Within PBEsol ΔSCF on r2SCAN+rVV10 geometries, an O atom (in C12H27HfO3; bonded to C and Hf) of the adsorbed product of the step O-H* + Hf(OtBu)4 → O-Hf(OtBu)3* + tBuOH on hydroxylated (-111) face of monoclinic-phase HfO2 bearing 2.3 terminal and 2.3 bridging OH groups per square nanometer (at a coverage of 0.76/nm²) (remark: not checked against measurements; the product may have lower forms) is found to have a core-level O 1s binding-energy shift (relative to O bonded to C and Hf in gaseous Hf(OtBu)4) of -0.06 eV.

N_P in cubic indium phosphide (F-43m, cubic) (q = 0) was studied in r2SCAN meta-GGA (remark: such values missed their lab check, which had only other elements; one k-point can split like atoms by about 0.3 eV), where its In 3d binding-energy shift from the defect-free crystal in the initial-state approximation (average of 4 atoms 2.2 Å from the defect center) equals 0.26 eV, its P 2p binding-energy shift from the defect-free crystal in the initial-state approximation (average of 11 atoms 4.1 Å from the defect center) equals 0.00 eV and its In 3d binding-energy shift from the defect-free crystal in the initial-state approximation (average of 4 atoms 4.9 Å from the defect center) equals -0.05 eV.

the gas-phase dissociative electron attachment e⁻ + Ru(allyl)(CO)2 → Ru(allyl)(CO)⁻ + CO was studied in B2GP-PLYP-D3(BJ)//ωB97X-D3(BJ) (remark: not checked against measurements; a ground state's spin is unsure), where its thermodynamic threshold (T = 0 K) equals 0.74 eV.

A surface O atom (bonded to H and Si, and to Ga of the adsorbate; donating an H bond to O; 0.1 Å below the adsorbate-free surface's top heavy atom) beside intact adsorbed GaCl3 on amorphous SiO2 surface at a coverage of 4.1 OH per nm² (at a coverage of 0.69/nm²) was studied in r2SCAN+rVV10 (remark: one small patch, and a learned potential made the glass; the surface is metastable, as it has a lower form), where its interatomic distance between bonded O and H atoms equals 1.02 angstrom, its interatomic distance between bonded O and Si atoms equals 1.65 angstrom, its O–Ga bond length to the adsorbate equals 1.99 angstrom and its H···acceptor distance of the hydrogen bond donated to O equals 1.50 angstrom.

Within LAK on r2SCAN geometries, a Zn atom (neighbours O at 1.90, 1.97 and 2.10 Å; H at 1.62 Å; nearest metal Zn at 2.83 Å; 1.62 Å from the defect) at an O vacancy holding two H (charge 0; as two H on metals; the missing O was bonded to 3 Zn; nearest metals Zn at 1.6 Å, Zn at 2.1 Å, Zn at 2.3 Å, Zn at 3.1 Å and In at 3.7 Å) in non-crystalline InGaZnO4 formed by cooling at 270 kelvin per picosecond (remark: such values missed their lab check; a learned potential made the glass) is found to have a ⁶⁷Zn quadrupole coupling constant (C_Q) of 20.1 MHz and a quadrupolar asymmetry parameter ηQ of 0.24.

the N_O defect in a-Ga-Zn-O (Ga/Zn = 5/1) (for EF at the conduction band minimum and ½N2 and ½O2 reservoirs, at the oxygen site formerly bound to gallium at 1.84, 1.92 and 1.96 Å) was studied in HSE06 (relaxed in HSE06) (remark: a learned potential made the glass; not checked against measurements, and a related check on crystals missed; one site in one model), where its E^f (q = +1) equals 6.60 eV, its E^f (q = 0) equals 4.71 eV and its E^f (q = -1) equals 3.38 eV.

the gas-phase dissociative ionization e⁻ + Ge(allyl)Cl3 → Ge(allyl)Cl2⁺ + Cl + 2 e⁻ was studied in r2SCAN-D4//ωB97X-D3(BJ) (remark: not checked against measurements), where its thermodynamic threshold (T = 0 K) equals 11.45 eV.

the gas-phase reaction Zr(NMe2)3(NSi2H6) → Zr(NMe2)3 + NSi2H6 (NSi2H6: disilylamido) was studied in a collision-limit estimate on ωB97M-V//PBE0-D3(BJ) (remark: not checked against measurements), where its upper limit of log10 k∞ (k∞ in s⁻¹) at 200 °C equals -32.3, its upper limit of log10 k∞ (k∞ in s⁻¹) at 300 °C equals -23.3 and its upper limit of log10 k∞ (k∞ in s⁻¹) at 400 °C equals -16.9.

the gas-phase dissociative ionization e⁻ + SeH(OMe) → SeH⁺ + OCH3 + 2 e⁻ was studied in ωB97M-V//ωB97X-D3(BJ) (remark: not checked against measurements), where its thermodynamic threshold (T = 0 K) equals 11.84 eV.

Within ωB97M-V//ωB97X-D3(BJ), the gas-phase diatomic SbCl dissociating to Sb + Cl (remark: not checked against measurements) is found to have a D_0 of 3.16 eV.

a free pair of neutral zinc and strontium atoms (lowest state found, E(AB) − E(A) − E(B)) was studied in scalar-relativistic MP2 (remark: not checked against measurements; less sure, as one determinant describes the pair poorly), where its E_int at R = 1.3 Å equals 38.65 eV, its E_int at R = 1.4 Å equals 27.09 eV, its E_int at R = 1.5 Å equals 19.52 eV and its E_int at R = 1.6 Å equals 14.45 eV.

Within LAK on r2SCAN geometries, a Ga atom (bonded to 4 O and 1 H; to 5 O without the defect; 2.08 Å from the defect) at an O vacancy holding one H (charge +1; as H on metal; the missing O was bonded to 1 In and 3 Ga; nearest metals Ga at 2.1 Å, Ga at 2.1 Å, In at 2.2 Å, Ga at 2.4 Å and Ga at 3.2 Å) in a-InGaO (In:Ga = 1:2) (remark: such values missed their lab check; a learned potential made the glass) is found to have a ⁷¹Ga quadrupolar coupling constant C_Q of -16.4 MHz.